First-principles data

uncovered W(100) substrate, one impact of a neutral 8 eV He atom, incident along the normal, on a line that passes 1.45 Å from W at the top and 1.35 Å from W 1.5 Å below the top, slab at 0 K, at the moment of the greatest force on the projectile
functional: RPBE on r2SCAN geometries
remark: not checked against measurements; one trajectory, not a mean
relative potential energy (reference: substrate at rest, projectile far from the surface): 3.54 eV

uncovered Pt(111) substrate, one impact of a neutral 6.8 eV Xe atom, incident at 45° from the normal, on a line that passes 0.92 Å from Pt at the top and 1.05 Å from Pt at the top, slab at 0 K, at the moment of the greatest force on the projectile
functional: PBEsol on r2SCAN geometries
remark: not checked against measurements; one trajectory, not a mean
relative potential energy (reference: substrate at rest, projectile far from the surface): 2.80 eV

bare Si(100) p(2x2) slab with tilted dimers, one impact of a neutral 50 eV Ar atom, incident along the normal, aimed at a point 0.1 Å from the middle of the widest gap between the top atoms, on a line that passes 2.00 Å from Si 1.4 Å below the top and 0.10 Å from Si 2.7 Å below the top, slab at 0 K, at the moment of the greatest force on the projectile
functional: DFT (r2SCAN)
remark: not checked against measurements; one trajectory, not a mean
relative potential energy (reference: substrate at rest, projectile far from the surface): 24.20 eV

bare monoclinic HfO2(-111), one impact of a neutral 15 eV Ar atom, incident along the normal, aimed at a point 0.1 Å from the highest atom, which is O, on a line that passes 0.10 Å from O at the top and 1.82 Å from Hf 0.9 Å below the top, slab at 0 K, at the moment of the greatest force on the projectile
functional: DFT (r2SCAN)
remark: not checked against measurements; one trajectory, not a mean
relative potential energy (reference: substrate at rest, projectile far from the surface): 6.60 eV